First-principles data

At the PBE0-D3(BJ) on r2SCAN+rVV10 geometries level, one NO molecule in a-Si4O5N2 (at the bottleneck of one cell, ring of 8 Si, 3 N and 5 O atoms, centered 1.97 Å from the nearest atom of the unperturbed glass, shortest contact O–O 2.41 Å) (remark: not checked against measurements; a learned potential made the glass; the search can miss sites where the gas takes an electron or reacts) shows a permeation energy barrier ΔE_perm (top of the easiest pathway through the glass, with the free gas as zero) of 0.83 eV.
According to ωB97M-V//ωB97X-D3(BJ), the gas-phase dissociation SiMe2⁺ → SiMe⁺ + CH3 (remark: not checked against measurements) has an energy of dissociation at 0 K of 2.27 eV.
At the optB88-vdW on rev-vdW-DF2 geometries level, an ordered monolayer of the aminosilane C8H21NSi (O-H* + R-SiMe2(NMe2) → O-SiMe2R* + HNMe2, R = butyl) on α-quartz SiO2(0001) slab with a geminal hydroxyl coverage of 9.7 OH/nm² (areal density 3.25 nm⁻², 2-molecule supercell) (remark: this kind of calculation missed its lab check; such changes were mostly too negative) shows a coating-induced work function change Δφ from the vacuum level shift under flat-band conditions of -1.19 eV.
According to LAK with a full core hole on r2SCAN geometries, an O atom (neighbours Ga at 1.90 Å (which has 4 O), Ga at 1.92 Å (5 O), In at 2.07 Å (5 O)) in In-Ga-O in the amorphous phase (In:Ga at. ratio 1:1) (no defects, quench #1, broadening = 1 eV, energy calibrated to expt. ZnO peak) (remark: not checked against measurements; a learned potential made the glass) has an O K-edge σ_abs at peak 1 of 3 of 1.02 Mb, an oxygen K-edge photoabsorption cross section at peak 2 of 3 of 0.82 Mb and an O K-edge XAS peak height (absolute cross section, 3rd of 3 peaks) of 0.43 Mb.
At the LAK ΔSCF on r2SCAN geometries level, a Ga atom (neighbours O at 1.86, 1.87, 1.99 and 2.02 Å; H at 1.65 Å; nearest metal Zn at 2.93 Å; 1.65 Å from the defect) at an O vacancy holding one H (charge -1; as H on metal; the missing O was bonded to 3 In and 1 Ga; nearest metals Ga at 2.0 Å, Ga at 2.2 Å, In at 2.3 Å, In at 2.3 Å and In at 2.9 Å) in amorphous InGaZnO4 (remark: not checked against measurements; a learned potential made the glass; metals trap two of the electrons, and in HSE06 such forms are almost never as stable as charge +1; includes a lasting rearrangement of the glass; without the cell's charged background, about 0.2 eV higher per unit of positive charge) shows a Ga 2p XPS binding energy shift vs. the mean over Ga atoms in the defect-free film of -0.32 eV.
According to r²SCAN, a free-standing 0.94 nm diameter [10-10] nanowire of Ru [P63/mmc] (24 atoms per repeat) (remark: not checked against measurements; magnetic here, unlike the bulk, perhaps spuriously) has an energy per atom relative to the bulk crystal at 0 K of 1.223 eV per atom and an excess energy normalized by the nominal surface area at 0 K of 3.40 J/m2.
At the harmonic transition-state theory on RPBE//rev-vdW-DF2 level, surface decomposition of SiCl2F* to SiCl2* + F* on the Si termination of CoSi2(111) shows a log10 of the forward rate coefficient in s⁻¹ at 200 °C of 6.7, a log10 of the forward rate coefficient in s⁻¹ at 300 °C of 7.7, a log10 of the forward rate coefficient in s⁻¹ at 400 °C of 8.5 and a log10(k_rev/s⁻¹) at 300 °C, per site at unit coverages of 9.9.
At the HSE06 ΔSCF on r2SCAN+rVV10 geometries level, a C atom (bonded to H and 2 C; one of 3 alike) of intact adsorbed MgCp2 on β-Si3N4(0001) slab terminated by 6.0 NH2 and 6.0 NH per square nanometer of surface (θ = 0.67 nm⁻²) (remark: its lab check passed, but had no case like this; partly dissociated, with a bond stretched by over 18%) shows an EB(C 1s) (adsorbate-free surface E_vac = 0, calibrated to one experimental line) of 287.56 eV.
At the PBEsol on r2SCAN+rVV10 geometries level, a rutile cell of 16 TiO2 formula units with 2 Ti replaced with Al and 1 O atom removed ((101) film strained to lattice-match RuO2, minimum-energy configuration among those sampled, P1 space group, ideal rutile coordinate system) (remark: not checked against measurements; the rutile cell can't hold a distortion that may lower it; for one orientation of the dopants) shows an a-axis Born effective charge averaged over the Al atoms of 3.96 e, an average Z*bb(Al) of 3.87 e, an average Born effective charge of Al along the c axis of 3.46 e, an a-axis Born effective charge averaged over the Ti atoms of 5.67 e, an average Z*bb(Ti) of 5.45 e and an average Born effective charge of Ti along the c axis of 7.10 e.
According to ωB97M-V without VV10//ωB97X-D3(BJ), gaseous SnH3(NHtBu) (name: (tert-butylamido)trihydridotin) has a net dipole moment of 0.78 D.
According to a mean-field microkinetic model on r2SCAN+rVV10//rev-vdW-DF2 (worse than guessing on published processes), thermal ALD of Ir on Ir(111) from Ir(MeCp)(cod), then chd (doses: 10 Pa for 2 s then 100 Pa for 10 s, with 5 s purges, chd: 1,3-cyclohexadiene, cod: 1,5-cyclooctadiene) (remark: this model missed its lab check; the model has no sink for the precursor's carbon, so any that stays limits growth; no growth of Ir, with solid C favoured; that may be false, as this functional puts deposition too far uphill) has a net growth per cycle of iridium at a deposition temperature of 400 °C of 0.00 atoms/nm².
According to LC-ωPBE-D3(BJ)/SMD//B3LYP-D4 with no outer waters and a literature proton hydration energy, the reaction [SnCl2(OH)2(H2O)2] + Cl⁻ + H⁺ ⇌ [SnCl3(OH)(H2O)2] + H2O in aqueous solution (remark: not checked against measurements, and ωB97M-V/SMD's mean absolute error on binding constants is 8.1 log units) has a log10 equilibrium constant (25 °C) of 11.2.